Calculated properties

Q: What does SevenNet-0 (machine-learned potential) give for the europium palladium silicide EuPd₂Si₂ in I4/mmm?
A: The average volume per atom is 18.2 Å3/atom.

Task: estimate the DFT (PBEsol) result for CaGeCO in R3m.
Answer: average volume per atom 16.6 Å3/atom

Task: estimate the PET-OMat-S (machine-learned potential) result for Si₇C in P-43m ([110]–[001] shear strain: +1.8%).
Answer: total energy per atom referenced to zero strain 1.421 meV atom⁻¹ and σ_shear 1.438 GPa

Task: estimate the DFT (PBEsol) result for the hafnium tin oxide HfSnO₄ in Cmmm.
Answer: average volume per atom 12.5 Å3/atom

Task: estimate the DFT (PBEsol) result for Fe₆GaSn intermetallic in P-6m2 (nonmagnetic calculation) (remark: doubtful).
Answer: mean nearest-neighbour distance 2.460 Å

Q: What does MEAM (force field) give for FeCoNi₂ intermetallic in Pmmm (remark: not the ground state)?
A: The K_0 is 195 GPa.

Task: estimate the HSE06@PBE result for digallium tetrachloride in Pnna ((001) in-plane biaxial strain of +3%, no out-of-plane cell relaxation).
Answer: calculated energy band gap 4.84 eV

Q: What does PET-OMAD-S (machine-learned potential) give for ordered Sn₀.₂₅Ge₀.₆₂₅Si₀.₁₂₅ in Pm (+1.5% [100] uniaxial strain)?
A: The total energy per atom referenced to zero strain is 1.407 meV atom⁻¹ and the uniaxial stress (+ tensile, − compressive) is 1.191 GPa.

Q: What does GW (G₀W₀@PBEsol) give for NiSi₃P₄ in I-42m (at 2 GPa)?
A: The calculated minimum vertical band gap is 0.784 eV.

Task: estimate the DFT (PBEsol) result for Hg₂PI in P3m1.
Answer: average volume per atom 27.2 Å3/atom

Task: estimate the DFT (PBEsol) result for double perovskite Ba2MgWO6 in Fm-3m (-0.8% biaxial strain in the (001) plane).
Answer: total energy per atom referenced to zero strain 1.481 meV atom⁻¹ and avg. in-plane stress (+ = tension) -2.023 GPa

Task: estimate the rev-vdW-DF2 result for the lead tin sulfide PbSnS₃ in R3m (+0.8% isotropic strain within the (0001) plane).
Answer: calculated energy band gap 0.00 eV
Experiment gives unstrained PbSnS3 (orthorhombic, Pnma) a band gap of 1.05 eV.